Relaxed structures from a DFT study of Sn on Ga's site next to a vacancy of Ga in GaN (P63mc)

They can include metastable forms and reference structures, such as a clean host or a free molecule. Learned potentials proposed many of the starting structures, and made any amorphous part.

A periodic cell (Ga148N150Sn, net moment 2 μB), relaxed in r2SCAN:
299
Lattice="15.919 0 0 -7.9595 13.7863 0 0 0 15.5531" pbc="T T T"
Ga -0.001 1.839 0
Ga 6.368 1.838 0.002
Ga 9.549 1.838 0.002
Ga -1.593 4.596 0
Ga 1.59 4.596 0
Ga 4.774 4.596 -0.001
Ga 7.958 4.597 0
Ga 11.143 4.597 -0.001
Ga -3.185 7.353 0.001
Ga -0.001 7.353 0.002
Ga 3.183 7.353 0.001
Ga 6.367 7.354 0.001
Ga 9.55 7.354 0.001
Ga -4.777 10.111 0.003
Ga 4.775 10.111 0.003
Ga 7.958 10.11 0.001
Ga -6.369 12.868 0.001
Ga 6.366 12.868 0.001
N 3.177 1.843 1.949
N 6.361 1.84 1.946
N 9.555 1.84 1.946
N 12.74 1.843 1.949
N 4.771 4.601 1.949
N 7.958 4.599 1.95
N 11.146 4.601 1.949
N -1.59 10.109 1.941
N 1.587 10.109 1.941
N -3.189 12.872 1.938
N 3.186 12.872 1.938
N -0.001 1.841 1.952
N -1.592 4.598 1.952
N 1.589 4.598 1.952
N -3.183 7.357 1.953
N -0.001 7.354 1.954
N 3.181 7.357 1.953
N 6.366 7.356 1.953
N 9.55 7.356 1.953
N -4.775 10.114 1.956
N 4.772 10.114 1.956
N 7.958 10.112 1.954
N -6.369 12.869 1.954
N -0.001 12.879 1.951
N 6.366 12.869 1.954
Ga 1.589 0.921 2.59
Ga 4.771 0.921 2.578
Ga 7.958 0.924 2.644
Ga 11.145 0.921 2.578
Ga 14.327 0.921 2.59
Ga -0.001 3.678 2.59
Ga 3.182 3.68 2.589
Ga 6.365 3.678 2.585
Ga 9.552 3.678 2.585
Ga 12.735 3.68 2.589
Ga -1.593 6.436 2.591
Ga 1.59 6.436 2.591
Ga 4.773 6.438 2.589
Ga 7.958 6.436 2.591
Ga 11.143 6.438 2.589
Ga -3.18 9.196 2.592
Ga -0.001 9.194 2.589
Ga 3.177 9.196 2.592
Ga 6.365 9.194 2.593
Ga 9.552 9.194 2.593
Ga -4.773 11.953 2.593
Ga -1.584 11.959 2.562
Ga 1.581 11.959 2.562
Ga 4.77 11.953 2.593
Ga 7.958 11.95 2.591
N 1.586 0.922 4.544
N 4.756 0.928 4.533
N 11.16 0.928 4.533
N 14.33 0.922 4.544
N 7.958 1.055 4.528
N -0.001 3.678 4.544
N 3.177 3.683 4.543
N 6.347 3.713 4.536
N 9.57 3.713 4.536
N 12.739 3.683 4.543
N -1.593 6.434 4.545
N 1.59 6.434 4.545
N 4.771 6.446 4.542
N 7.958 6.442 4.545
N 11.146 6.446 4.542
N -3.186 9.187 4.546
N -0.001 9.181 4.546
N 3.183 9.187 4.546
N 6.365 9.196 4.546
N 9.551 9.196 4.546
N -1.789 11.834 4.467
N 1.787 11.834 4.467
N 7.958 11.95 4.545
N -4.785 11.955 4.549
N 4.782 11.955 4.549
Ga 6.361 1.847 5.118
Ga 9.555 1.847 5.118
Ga -0.001 1.842 5.182
Ga 3.174 1.847 5.178
Ga 12.742 1.847 5.178
Ga -1.59 4.597 5.183
Ga 1.588 4.597 5.183
Ga 4.764 4.61 5.179
Ga 7.958 4.595 5.168
Ga 11.152 4.61 5.179
Ga -0.001 7.344 5.187
Ga -3.183 7.352 5.186
Ga 3.181 7.352 5.186
Ga 6.365 7.357 5.181
Ga 9.551 7.357 5.181
Ga -4.774 10.115 5.184
Ga -1.578 10.083 5.211
Ga 1.575 10.083 5.211
Ga 4.771 10.115 5.184
Ga 7.958 10.112 5.183
Ga -6.374 12.872 5.185
Ga -3.196 12.9 5.202
Ga 3.193 12.9 5.202
Ga 6.371 12.872 5.185
N -0.001 1.84 7.136
N 3.163 1.843 7.134
N 12.753 1.843 7.134
N 6.281 1.882 7.097
N 9.635 1.882 7.097
N -1.59 4.595 7.137
N 1.588 4.595 7.137
N 4.762 4.605 7.135
N 7.958 4.592 7.131
N 11.154 4.605 7.135
N -3.186 7.344 7.138
N -0.001 7.343 7.14
N 3.183 7.344 7.138
N 6.366 7.352 7.137
N 9.551 7.352 7.137
N -4.778 10.107 7.139
N -1.603 10.069 7.149
N 1.6 10.069 7.149
N 4.775 10.107 7.139
N 7.958 10.109 7.137
N -6.371 12.867 7.139
N -3.187 12.866 7.147
N 3.184 12.866 7.147
N 6.368 12.867 7.139
N -0.001 12.697 7.179
Sn 7.958 0.834 7.657
Ga 1.581 0.918 7.777
Ga 4.728 0.913 7.782
Ga 11.188 0.913 7.782
Ga 14.336 0.918 7.777
Ga -0.001 3.676 7.777
Ga 3.176 3.679 7.777
Ga 6.351 3.709 7.774
Ga 9.565 3.709 7.774
Ga 12.74 3.679 7.777
Ga -1.593 6.43 7.779
Ga 1.591 6.43 7.779
Ga 4.773 6.437 7.778
Ga 7.958 6.436 7.772
Ga 11.143 6.437 7.778
Ga -3.195 9.175 7.783
Ga -0.001 9.176 7.791
Ga 3.193 9.175 7.783
Ga 6.368 9.19 7.776
Ga 9.548 9.19 7.776
Ga -4.781 11.943 7.779
Ga -1.598 11.903 7.774
Ga 1.595 11.903 7.774
Ga 4.779 11.943 7.779
Ga 7.958 11.946 7.778
N 1.589 0.917 9.73
N 4.771 0.917 9.731
N 11.145 0.917 9.731
N 14.327 0.917 9.73
N -0.001 3.674 9.73
N 3.182 3.675 9.73
N 6.365 3.675 9.725
N 9.551 3.675 9.725
N 12.734 3.675 9.73
N -1.594 6.43 9.732
N 1.592 6.43 9.732
N 4.776 6.431 9.731
N 7.958 6.431 9.727
N 11.14 6.431 9.731
N -3.191 9.182 9.735
N -0.001 9.185 9.741
N 3.189 9.182 9.735
N 6.368 9.188 9.729
N 9.548 9.188 9.729
N -4.782 11.945 9.731
N -1.612 11.931 9.747
N 1.609 11.931 9.747
N 4.779 11.945 9.731
N 7.958 11.946 9.73
N 7.958 0.92 9.768
Ga -0.001 1.837 10.371
Ga 3.177 1.838 10.372
Ga 6.351 1.845 10.382
Ga 9.565 1.845 10.382
Ga 12.739 1.838 10.372
Ga -1.592 4.594 10.371
Ga 1.59 4.594 10.371
Ga 4.772 4.596 10.371
Ga 7.958 4.595 10.369
Ga 11.145 4.596 10.371
Ga -3.187 7.347 10.373
Ga -0.001 7.347 10.373
Ga 3.184 7.347 10.373
Ga 6.367 7.352 10.369
Ga 9.549 7.352 10.369
Ga -4.78 10.107 10.371
Ga -1.6 10.099 10.378
Ga 1.597 10.099 10.378
Ga 4.777 10.107 10.371
Ga 7.958 10.108 10.37
Ga -0.001 12.831 10.364
Ga -6.371 12.865 10.37
Ga -3.189 12.859 10.375
Ga 3.186 12.859 10.375
Ga 6.368 12.865 10.37
N -0.001 1.838 12.323
N 3.181 1.838 12.322
N 6.364 1.839 12.325
N 9.553 1.839 12.325
N 12.736 1.838 12.322
N -1.593 4.594 12.322
N 1.59 4.594 12.322
N 4.775 4.594 12.322
N 7.958 4.594 12.32
N 11.142 4.594 12.322
N -3.186 7.349 12.325
N -0.001 7.347 12.324
N 3.183 7.349 12.325
N 6.367 7.352 12.322
N 9.549 7.352 12.322
N -4.779 10.108 12.323
N -1.595 10.103 12.33
N 1.592 10.103 12.33
N 4.776 10.108 12.323
N 7.958 10.109 12.323
N -6.37 12.867 12.322
N -3.189 12.867 12.327
N -0.001 12.862 12.319
N 3.186 12.867 12.327
N 6.368 12.867 12.322
Ga 1.589 0.918 12.962
Ga 4.771 0.918 12.963
Ga 7.958 0.915 12.956
Ga 11.145 0.918 12.963
Ga 14.327 0.918 12.962
Ga -0.001 3.676 12.962
Ga 3.182 3.676 12.962
Ga 6.366 3.677 12.964
Ga 9.55 3.677 12.964
Ga 12.734 3.676 12.962
Ga -1.594 6.432 12.963
Ga 1.591 6.432 12.963
Ga 4.775 6.433 12.962
Ga 7.958 6.433 12.961
Ga 11.141 6.433 12.962
Ga -3.188 9.188 12.963
Ga -0.001 9.186 12.962
Ga 3.185 9.188 12.963
Ga 6.367 9.19 12.963
Ga 9.549 9.19 12.963
Ga -4.78 11.946 12.962
Ga -1.594 11.945 12.959
Ga 1.592 11.945 12.959
Ga 4.777 11.946 12.962
Ga 7.958 11.947 12.963
N 1.59 0.919 14.913
N 4.773 0.922 14.911
N 7.958 0.921 14.907
N 11.144 0.922 14.911
N 14.327 0.919 14.913
N -0.001 3.677 14.914
N 3.182 3.678 14.912
N 6.366 3.678 14.913
N 9.55 3.678 14.913
N 12.735 3.678 14.912
N -1.593 6.434 14.915
N 1.591 6.434 14.915
N 4.775 6.435 14.914
N 7.958 6.435 14.913
N 11.142 6.435 14.914
N -3.188 9.191 14.914
N -0.001 9.188 14.911
N 3.185 9.191 14.914
N 6.366 9.192 14.915
N 9.55 9.192 14.915
N -4.78 11.947 14.912
N -1.593 11.949 14.912
N 1.59 11.949 14.912
N 4.777 11.947 14.912
N 7.958 11.948 14.915
Ga -1.593 10.108 15.546
Ga 1.59 10.108 15.546
Ga -3.188 12.869 15.543
Ga -0.001 12.873 15.548
Ga 3.185 12.869 15.543
Ga 3.181 1.84 15.551
Ga 12.735 1.84 15.551

A periodic cell (Ga148N150Sn, charge -1, net moment 1 μB), relaxed in r2SCAN:
299
Lattice="15.919 0 0 -7.9595 13.7863 0 0 0 15.5531" pbc="T T T"
Ga 9.554 1.844 0
Ga 12.732 1.875 0.018
Ga 11.145 4.602 -0.001
Ga 9.55 7.349 -0.001
Ga -3.184 7.353 -0.001
Ga 4.779 10.108 0
Ga 6.4 12.854 0.016
N 3.269 1.889 1.912
N 4.788 4.61 1.949
N -6.369 12.76 1.915
N -3.186 12.868 1.948
N 6.384 1.844 1.952
N 9.543 1.843 1.954
N 12.695 1.849 1.961
N -0.148 1.906 2.041
N -1.623 4.626 1.954
N 1.589 4.596 1.955
N 7.959 4.598 1.954
N 11.133 4.601 1.955
N 9.547 7.35 1.954
N -3.194 7.359 1.956
N -0.003 7.356 1.95
N 3.185 7.356 1.956
N 6.368 7.351 1.953
N -4.773 10.091 1.954
N -1.593 10.11 1.952
N 1.592 10.111 1.953
N 4.774 10.108 1.956
N 7.953 10.089 1.951
N 0 12.869 1.953
N 3.181 12.869 1.955
N 6.366 12.862 1.964
Sn 1.523 0.955 2.458
Ga 4.811 0.917 2.587
Ga 7.964 0.92 2.593
Ga 11.127 0.921 2.595
Ga 14.282 0.932 2.594
Ga -0.038 3.7 2.566
Ga 3.192 3.721 2.585
Ga 6.37 3.681 2.59
Ga 9.549 3.679 2.592
Ga 12.731 3.687 2.594
Ga -1.6 6.443 2.587
Ga 1.587 6.431 2.581
Ga 4.776 6.441 2.59
Ga 7.958 6.433 2.592
Ga 11.141 6.435 2.592
Ga -3.18 9.185 2.594
Ga 0 9.188 2.587
Ga 3.181 9.19 2.591
Ga 6.361 9.182 2.593
Ga 9.551 9.183 2.592
Ga -4.753 11.915 2.59
Ga -1.589 11.946 2.586
Ga 1.592 11.947 2.59
Ga 4.77 11.946 2.593
Ga 7.933 11.911 2.597
N 4.777 0.919 4.541
N 7.956 0.918 4.547
N 11.131 0.918 4.55
N 3.183 3.679 4.542
N 6.365 3.677 4.545
N 9.547 3.677 4.547
N -1.598 6.444 4.546
N 1.591 6.439 4.541
N 4.774 6.436 4.545
N 7.957 6.434 4.547
N 11.139 6.436 4.547
N -3.185 9.194 4.548
N -0.001 9.194 4.543
N 3.181 9.192 4.546
N 6.364 9.19 4.547
N 9.549 9.191 4.547
N -4.775 11.945 4.543
N -1.594 11.949 4.542
N 1.589 11.948 4.545
N 4.769 11.944 4.548
N 7.955 11.945 4.548
N 1.598 0.913 4.579
N 14.296 0.906 4.57
N -0.007 3.702 4.557
N 12.729 3.679 4.551
Ga 3.195 1.847 5.192
Ga 6.368 1.84 5.185
Ga 9.546 1.84 5.188
Ga 12.722 1.84 5.193
Ga -0.03 1.855 5.162
Ga -1.597 4.605 5.185
Ga 1.584 4.601 5.182
Ga 4.774 4.598 5.184
Ga 7.957 4.596 5.185
Ga 11.14 4.597 5.185
Ga -3.186 7.355 5.185
Ga -0.002 7.354 5.18
Ga 3.18 7.353 5.182
Ga 6.365 7.352 5.187
Ga 9.549 7.352 5.186
Ga -4.776 10.107 5.187
Ga -1.592 10.11 5.184
Ga 1.589 10.11 5.184
Ga 4.771 10.109 5.186
Ga 7.956 10.106 5.188
Ga -6.368 12.853 5.196
Ga -3.184 12.867 5.184
Ga -0.002 12.867 5.184
Ga 3.18 12.867 5.185
Ga 6.358 12.866 5.193
N -0.004 1.84 7.124
N 3.186 1.84 7.137
N 6.366 1.838 7.137
N 9.547 1.839 7.14
N 12.727 1.841 7.145
N -1.598 4.6 7.139
N 1.594 4.598 7.136
N 4.775 4.597 7.135
N 7.957 4.596 7.138
N 11.137 4.598 7.137
N -3.187 7.355 7.138
N -0.001 7.355 7.134
N 3.183 7.354 7.136
N 6.366 7.353 7.139
N 9.549 7.353 7.138
N -4.777 10.11 7.138
N -1.592 10.111 7.137
N 1.59 10.111 7.138
N 4.773 10.109 7.139
N 7.958 10.108 7.139
N -6.369 12.863 7.14
N -3.185 12.868 7.136
N -0.001 12.867 7.138
N 3.181 12.867 7.139
N 6.366 12.863 7.145
Ga 1.586 0.923 7.77
Ga 4.774 0.92 7.781
Ga 7.957 0.919 7.779
Ga 11.14 0.919 7.78
Ga 14.327 0.922 7.773
Ga -0.003 3.677 7.77
Ga 3.182 3.679 7.778
Ga 6.365 3.677 7.777
Ga 9.549 3.678 7.779
Ga 12.731 3.68 7.776
Ga -1.593 6.436 7.777
Ga 1.59 6.434 7.776
Ga 4.772 6.434 7.777
Ga 7.958 6.434 7.779
Ga 11.142 6.434 7.778
Ga -3.184 9.191 7.778
Ga -0.001 9.19 7.779
Ga 3.182 9.19 7.779
Ga 6.365 9.191 7.779
Ga 9.55 9.19 7.778
Ga -4.776 11.948 7.782
Ga -1.593 11.948 7.778
Ga 1.591 11.948 7.779
Ga 4.773 11.947 7.78
Ga 7.958 11.946 7.781
N 1.592 0.919 9.718
N 4.776 0.919 9.729
N 7.96 0.919 9.73
N 11.141 0.918 9.73
N 14.329 0.921 9.724
N -0.001 3.676 9.718
N 3.186 3.676 9.723
N 6.368 3.677 9.727
N 9.55 3.677 9.73
N 12.731 3.679 9.722
N -1.592 6.437 9.725
N 1.591 6.437 9.724
N 4.774 6.434 9.728
N 7.958 6.434 9.73
N 11.142 6.434 9.729
N -3.183 9.191 9.728
N 0 9.19 9.73
N 3.183 9.191 9.731
N 6.366 9.191 9.73
N 9.551 9.19 9.728
N -4.775 11.948 9.729
N -1.591 11.948 9.729
N 1.592 11.948 9.732
N 4.773 11.947 9.73
N 7.961 11.946 9.727
Ga 0.007 1.841 10.376
Ga 3.178 1.838 10.376
Ga 6.366 1.839 10.37
Ga 9.552 1.839 10.372
Ga 12.737 1.842 10.363
Ga -1.591 4.594 10.367
Ga 1.589 4.594 10.367
Ga 4.773 4.594 10.369
Ga 7.959 4.595 10.37
Ga 11.145 4.596 10.372
Ga 0 7.349 10.375
Ga -3.181 7.351 10.372
Ga 3.18 7.35 10.373
Ga 6.365 7.352 10.37
Ga 9.552 7.352 10.37
Ga -4.775 10.11 10.369
Ga -1.591 10.109 10.371
Ga 1.591 10.109 10.372
Ga 4.775 10.111 10.372
Ga 7.96 10.11 10.37
Ga -6.368 12.874 10.376
Ga -3.184 12.868 10.371
Ga 0 12.867 10.371
Ga 3.185 12.868 10.374
Ga 6.369 12.869 10.363
N 0.01 1.84 12.316
N 3.185 1.841 12.316
N 6.373 1.839 12.318
N 9.555 1.839 12.322
N 12.735 1.844 12.307
N -1.602 4.596 12.3
N 1.598 4.597 12.3
N 4.781 4.598 12.317
N 7.96 4.596 12.322
N 11.14 4.597 12.321
N 0.001 7.349 12.324
N -3.183 7.351 12.319
N 3.183 7.353 12.322
N 6.368 7.352 12.321
N 9.551 7.351 12.321
N -4.774 10.104 12.317
N -1.589 10.109 12.322
N 1.593 10.11 12.324
N 4.777 10.112 12.324
N 7.959 10.104 12.319
N -6.369 12.864 12.316
N -3.18 12.866 12.319
N 0.003 12.867 12.323
N 3.188 12.869 12.326
N 6.37 12.866 12.307
Ga 14.35 0.936 12.938
Ga 7.961 11.95 12.949
Ga 1.584 0.925 13.04
Ga 4.772 0.922 12.959
Ga 7.963 0.92 12.96
Ga 11.155 0.925 12.964
Ga -0.001 3.675 13.004
Ga 3.177 3.679 12.951
Ga 6.366 3.676 12.96
Ga 9.553 3.678 12.962
Ga 12.743 3.68 12.959
Ga -1.59 6.419 12.971
Ga 1.59 6.418 12.973
Ga 4.773 6.433 12.96
Ga 7.959 6.433 12.96
Ga 11.146 6.433 12.961
Ga -3.182 9.186 12.961
Ga 0.001 9.184 12.964
Ga 3.185 9.189 12.963
Ga 6.368 9.19 12.96
Ga 9.554 9.19 12.959
Ga -4.777 11.948 12.958
Ga -1.591 11.947 12.962
Ga 1.597 11.949 12.964
Ga 4.786 11.955 12.965
N 14.127 0.809 14.833
N 1.725 0.828 14.911
N 4.827 0.918 14.906
N 7.975 0.919 14.912
N 11.139 0.925 14.917
N 3.194 3.687 14.9
N 6.373 3.68 14.913
N 9.55 3.681 14.915
N 12.724 3.69 14.912
N -0.017 3.83 14.856
N 1.61 6.447 14.921
N 4.781 6.437 14.913
N 7.959 6.434 14.913
N 11.138 6.437 14.914
N -1.613 6.458 14.916
N -3.177 9.185 14.912
N 0.005 9.191 14.916
N 3.19 9.196 14.915
N 6.368 9.186 14.914
N 9.553 9.182 14.913
N -4.743 11.897 14.905
N -1.582 11.945 14.915
N 1.6 11.95 14.917
N 4.782 11.943 14.919
N 7.962 11.925 14.903
Ga 3.185 1.834 15.478
Ga 6.385 1.841 15.547
Ga -1.566 4.581 15.542
Ga 1.554 4.553 15.537
Ga 4.771 4.596 15.543
Ga 0 7.336 15.541
Ga -4.765 10.09 15.549
Ga -1.589 10.105 15.548
Ga 7.963 10.1 15.546
Ga -6.347 12.853 15.482
Ga -3.185 12.869 15.534
Ga 0.006 12.868 15.549
Ga 7.959 4.597 15.551
Ga 6.367 7.35 15.55
Ga 3.184 7.352 15.551
Ga 1.594 10.109 15.55
Ga 3.194 12.874 15.551

A periodic cell (Ga148N150Sn, charge -2), relaxed in r2SCAN:
299
Lattice="15.919 0 0 -7.9595 13.7863 0 0 0 15.5531" pbc="T T T"
Ga 7.959 4.597 -0.001
Ga -4.772 10.105 0
Ga 4.771 10.105 0
Ga -0.001 12.867 -0.001
N -6.366 12.864 1.95
N 6.365 12.864 1.95
N -0.001 1.823 1.984
N 3.187 1.839 1.951
N 6.369 1.839 1.955
N 9.548 1.839 1.955
N 12.73 1.839 1.951
N -1.62 4.616 1.968
N 1.619 4.616 1.968
N 4.783 4.599 1.951
N 7.959 4.599 1.955
N 11.134 4.599 1.951
N -3.192 7.364 1.952
N -0.001 7.359 1.954
N 3.191 7.364 1.952
N 6.369 7.356 1.951
N 9.548 7.356 1.951
N -4.779 10.112 1.956
N -1.593 10.114 1.954
N 1.592 10.114 1.954
N 4.778 10.112 1.956
N 7.959 10.112 1.95
N -3.183 12.868 1.954
N -0.001 12.869 1.955
N 3.182 12.868 1.954
Ga 1.603 0.914 2.599
Ga 4.777 0.921 2.593
Ga 7.959 0.921 2.595
Ga 11.14 0.921 2.593
Ga 14.314 0.914 2.599
Ga -0.001 3.71 2.552
Ga 3.186 3.686 2.591
Ga 6.367 3.68 2.591
Ga 9.55 3.68 2.591
Ga 12.732 3.686 2.591
Ga -1.598 6.442 2.591
Ga 1.597 6.442 2.591
Ga 4.775 6.436 2.587
Ga 7.959 6.436 2.591
Ga 11.143 6.436 2.587
Ga -3.185 9.193 2.592
Ga -0.001 9.191 2.589
Ga 3.184 9.193 2.592
Ga 6.368 9.191 2.591
Ga 9.55 9.191 2.591
Ga -4.774 11.948 2.594
Ga -1.592 11.948 2.593
Ga 1.591 11.948 2.593
Ga 4.773 11.948 2.594
Ga 7.959 11.949 2.591
N 1.594 0.918 4.545
N 4.777 0.919 4.544
N 7.959 0.92 4.547
N 11.14 0.919 4.544
N 14.323 0.918 4.545
N -0.001 3.68 4.521
N 3.188 3.675 4.545
N 6.369 3.677 4.544
N 9.549 3.677 4.544
N 12.73 3.675 4.545
N -1.594 6.442 4.545
N 1.593 6.442 4.545
N 4.777 6.436 4.542
N 7.959 6.435 4.546
N 11.141 6.436 4.542
N -3.185 9.195 4.545
N -0.001 9.197 4.542
N 3.184 9.195 4.545
N 6.368 9.192 4.545
N 9.55 9.192 4.545
N -4.777 11.949 4.546
N -1.592 11.95 4.546
N 1.591 11.95 4.546
N 4.775 11.949 4.546
N 7.959 11.949 4.544
Ga -0.001 1.849 5.177
Ga 3.184 1.841 5.187
Ga 6.367 1.841 5.187
Ga 9.551 1.841 5.187
Ga 12.734 1.841 5.187
Ga -1.589 4.596 5.176
Ga 1.587 4.596 5.176
Ga 4.775 4.597 5.185
Ga 7.959 4.596 5.187
Ga 11.143 4.597 5.185
Ga -3.185 7.353 5.186
Ga -0.001 7.355 5.183
Ga 3.183 7.353 5.186
Ga 6.366 7.352 5.188
Ga 9.552 7.352 5.188
Ga -4.776 10.11 5.187
Ga -1.592 10.11 5.186
Ga 1.591 10.11 5.186
Ga 4.775 10.11 5.187
Ga 7.959 10.111 5.187
Ga -6.369 12.87 5.19
Ga -3.184 12.869 5.186
Ga -0.001 12.868 5.187
Ga 3.183 12.869 5.186
Ga 6.367 12.87 5.19
N -0.001 1.84 7.123
N 3.184 1.835 7.13
N 6.367 1.839 7.136
N 9.55 1.839 7.136
N 12.734 1.835 7.13
N -1.59 4.595 7.122
N 1.589 4.595 7.122
N 4.777 4.597 7.132
N 7.959 4.595 7.138
N 11.141 4.597 7.132
N -3.187 7.353 7.133
N -0.001 7.357 7.125
N 3.186 7.353 7.133
N 6.366 7.352 7.139
N 9.551 7.352 7.139
N -4.776 10.109 7.137
N -1.593 10.11 7.136
N 1.591 10.11 7.136
N 4.775 10.109 7.137
N 7.959 10.109 7.138
N -6.369 12.867 7.137
N -3.183 12.867 7.136
N -0.001 12.867 7.138
N 3.182 12.867 7.136
N 6.367 12.867 7.137
Ga 1.585 0.927 7.787
Ga 4.772 0.921 7.779
Ga 7.959 0.921 7.779
Ga 11.146 0.921 7.779
Ga 14.333 0.927 7.787
Ga -0.001 3.676 7.797
Ga 3.177 3.678 7.777
Ga 6.363 3.679 7.783
Ga 9.555 3.679 7.783
Ga 12.741 3.678 7.777
Ga -1.589 6.429 7.778
Ga 1.587 6.429 7.778
Ga 4.77 6.431 7.786
Ga 7.959 6.433 7.782
Ga 11.147 6.431 7.786
Ga -3.183 9.186 7.782
Ga -0.001 9.185 7.782
Ga 3.182 9.186 7.782
Ga 6.366 9.19 7.781
Ga 9.552 9.19 7.781
Ga -4.777 11.949 7.779
Ga -1.593 11.946 7.78
Ga 1.592 11.946 7.78
Ga 4.776 11.949 7.779
Ga 7.959 11.95 7.781
N 1.594 0.92 9.724
N 4.782 0.914 9.726
N 7.959 0.918 9.729
N 11.136 0.914 9.726
N 14.324 0.92 9.724
N -0.001 3.673 9.723
N 3.188 3.669 9.706
N 6.367 3.677 9.73
N 9.551 3.677 9.73
N 12.729 3.669 9.706
N -1.587 6.441 9.707
N 1.586 6.441 9.707
N 4.771 6.43 9.733
N 7.959 6.433 9.732
N 11.146 6.43 9.733
N -3.183 9.188 9.728
N -0.001 9.194 9.728
N 3.182 9.188 9.728
N 6.367 9.188 9.731
N 9.551 9.188 9.731
N -4.773 11.944 9.726
N -1.592 11.946 9.729
N 1.59 11.946 9.729
N 4.772 11.944 9.726
N 7.959 11.945 9.728
Ga 3.181 1.847 10.36
Ga 6.366 1.84 10.369
Ga 9.552 1.84 10.369
Ga 12.737 1.847 10.36
Ga -1.58 4.59 10.427
Ga 1.578 4.59 10.427
Ga 4.756 4.587 10.385
Ga 7.959 4.592 10.373
Ga 11.161 4.587 10.385
Ga -3.167 7.338 10.384
Ga -0.001 7.34 10.371
Ga 3.165 7.338 10.384
Ga 6.36 7.346 10.374
Ga 9.557 7.346 10.374
Ga -4.772 10.106 10.37
Ga -1.592 10.104 10.371
Ga 1.59 10.104 10.371
Ga 4.771 10.106 10.37
Ga 7.959 10.11 10.373
Ga -6.368 12.875 10.368
Ga -3.185 12.867 10.369
Ga -0.001 12.866 10.368
Ga 3.184 12.867 10.369
Ga 6.367 12.875 10.368
Ga -0.001 1.866 10.456
N -0.001 1.652 12.32
N 3.206 1.831 12.309
N 6.375 1.833 12.321
N 9.542 1.833 12.321
N 12.712 1.831 12.309
N 4.811 4.584 12.33
N 7.959 4.593 12.324
N 11.107 4.584 12.33
N -1.748 4.683 12.265
N 1.747 4.683 12.265
N 6.367 7.35 12.325
N 9.551 7.35 12.325
N -3.194 7.385 12.327
N -0.001 7.364 12.319
N 3.193 7.385 12.327
N -4.773 10.103 12.321
N -1.59 10.116 12.323
N 1.589 10.116 12.323
N 4.772 10.103 12.321
N 7.959 10.103 12.325
N -6.339 12.816 12.314
N 6.337 12.816 12.314
N -3.175 12.863 12.322
N -0.001 12.866 12.321
N 3.174 12.863 12.322
Ga 1.597 0.909 12.884
Ga 14.321 0.909 12.884
Ga 3.139 3.691 12.941
Ga 12.779 3.691 12.941
Ga -1.58 6.387 12.942
Ga 1.579 6.387 12.942
Ga 4.756 6.422 12.946
Ga 11.162 6.422 12.946
Ga 7.959 11.956 12.94
Ga 4.777 0.922 12.95
Ga 7.959 0.916 12.958
Ga 11.141 0.922 12.95
Ga 6.371 3.675 12.96
Ga 9.547 3.675 12.96
Ga 7.959 6.43 12.955
Ga -3.182 9.189 12.959
Ga -0.001 9.177 12.956
Ga 3.181 9.189 12.959
Ga 6.363 9.187 12.955
Ga 9.555 9.187 12.955
Ga -4.764 11.933 12.955
Ga -1.589 11.945 12.959
Ga 1.587 11.945 12.959
Ga 4.762 11.933 12.955
N 1.685 0.866 14.874
N 4.797 0.914 14.911
N 7.959 0.916 14.915
N 11.121 0.914 14.911
N 14.232 0.866 14.874
N 3.193 3.676 14.918
N 6.374 3.675 14.919
N 9.544 3.675 14.919
N 12.725 3.676 14.918
N 4.777 6.437 14.912
N 7.959 6.434 14.914
N 11.141 6.437 14.912
N -1.605 6.475 14.914
N 1.603 6.475 14.914
N -3.186 9.204 14.917
N -0.001 9.201 14.915
N 3.184 9.204 14.917
N 6.366 9.192 14.914
N 9.551 9.192 14.914
N -4.761 11.936 14.915
N -1.589 11.949 14.916
N 1.587 11.949 14.916
N 4.76 11.936 14.915
N 7.959 11.951 14.909
N -0.001 3.833 15.044
Sn -0.001 1.911 15.408
Ga 3.229 1.853 15.546
Ga 12.689 1.853 15.546
Ga -1.605 4.64 15.526
Ga 1.604 4.64 15.526
Ga 4.775 4.597 15.542
Ga 11.143 4.597 15.542
Ga -3.186 7.363 15.543
Ga -0.001 7.354 15.542
Ga 3.185 7.363 15.543
Ga 6.365 7.351 15.545
Ga 9.553 7.351 15.545
Ga -1.591 10.11 15.55
Ga 1.589 10.11 15.55
Ga 7.959 10.108 15.545
Ga -6.35 12.835 15.548
Ga 6.349 12.835 15.548
Ga 6.376 1.841 15.551
Ga 9.542 1.841 15.551
Ga -3.178 12.866 15.55
Ga 3.176 12.866 15.55
